formula & space group & theory & result \\
\hline
C10H11AuIN3 & P-1 & r2SCAN+rVV10 & mean Bader charge (Au) 0.09 e; mean Bader charge (C) 0.25 e; mean Bader charge (N) -0.99 e; mean Bader charge (H) 0.07 e; mean Bader charge (I) -0.34 e \\
Ho7FeI12 & R-3 & r2SCAN+rVV10 & mean Bader charge (Ho) 1.56 e; mean Bader charge (Fe) -2.58 e; mean Bader charge (I) -0.69 e \\